Calculated properties

* Rh3InSnSe2 [R-3m], electrons: r2SCAN+SOC (remark: The undoped crystal's own electrons and holes change the coefficient by 10 μV/K or more up to 10²¹ per cm³ at 300 K, up to 10²¹ at 600 K and up to 10²¹ at 900 K, and the second set's often at heavier doping and lower temperature too. Those values hang on the overlap, and on giving electrons and holes the same relaxation time. r2SCAN can close a real gap. HSE06 gives these bands no gap) Seebeck coefficient at 900 K (doping 1e+18 per cm³) -8 μV/K, Seebeck coefficient at 900 K (doping 1e+19 per cm³) -9 μV/K, Seebeck coefficient at 900 K (doping 1e+20 per cm³) -12 μV/K, Seebeck coefficient at 900 K (doping 1e+21 per cm³) -37 μV/K